Simulation summary

## InGaZnO₄ in the amorphous state, O atom (bonded to 1 In and 3 Zn; 3.00 Å from the defect) at interstitial H (charge -1; as H on metal; nearest metals Zn at 1.7 Å, Zn at 1.7 Å, Ga at 2.2 Å, In at 2.8 Å and In at 3.0 Å)
DFT-r2SCAN results
remark: not checked against measurements; a learned potential made the glass; usually not the lowest form at this charge; without the cell's charged background, about 0.2 eV higher per unit of positive charge; with the core hole its sign may differ
initial-state O 1s binding-energy shift (relative to its element's mean in the defect-free film): 0.14 eV
initial-state O 1s binding-energy shift (relative to the same atom without the defect): -0.14 eV